First-principles data

According to r²SCAN ΔSCF on r²SCAN+rVV10 geometries, an N atom (in C4H12NSi; bonded to H, C and Si, and to Ti of the surface) of the adsorbed product of the step SiH2(NHtBu)2 → SiH2(NHtBu)* + NHtBu* on bare, unpassivated (100) TiN (surface concentration Γ = 0.86 nm⁻²) (remark: not checked against measurements; the program warned about the relaxation's electronic state; the product may have lower forms) has an initial-state part of the N 1s shift (relative to N bonded to H, C and Si in gaseous SiH2(NHtBu)2, after adding the adsorbate-free surface's work function) of 1.16 eV.